Simulation summary

[HSEsol] PdAs₂ in C2/c, No. 15: net spin moment = 0.00 μB/atom
[r²SCAN+rVV10] Zn₃In₈Sn₃N₁₄ in P2₁, No. 4: formation energy = -0.14 eV/atom
[DFT-r2SCAN] rutile-type MgH₂ (110) surface: specific surface energy = 0.57 J m-2
[r²SCAN+rVV10] CsAlBi4 in Pnma: shear modulus G = 13 GPa, Young modulus = 34 GPa
[PBE0] WO₃ in Cc, No. 9: net spin moment = 0.00 μB/atom
[DFT-r2SCAN] V₂FeB₂ (201) surface in P4/mbm, No. 127: E_vac − EF = 4.67 eV
[r²SCAN+rVV10] Sc2CO in R-3m: shear modulus G = 131 GPa, Young modulus = 316 GPa
[DFT-r2SCAN] wurtzite-derived Zn₂PN₃: ε_elec from r2SCAN = 5.01